r²SCAN predicts that a Ga atom (bonded to 4 O; 3.82 Å from the defect) at an O vacancy holding one H (charge -1; as H on metal; the missing O was bonded to 1 In and 2 Ga; nearest metals Ga at 1.3 Å, Ga at 2.0 Å, In at 2.2 Å, Ga at 3.5 Å and Ga at 3.6 Å) in amorphous In-Ga-O with In:Ga = 1:5 (remark: not checked against measurements; a learned potential made the glass; metals trap two of the electrons, and in HSE06 such forms are almost never as stable as charge +1; without the cell's charged background, about 0.2 eV higher per unit of positive charge; with the core hole its sign may differ) has a Ga 1s binding energy shift in the initial-state approximation, relative to the Ga mean in the pristine film of -0.06 eV and an initial-state ΔBE(Ga 1s) vs. the same atom without the defect of -0.22 eV.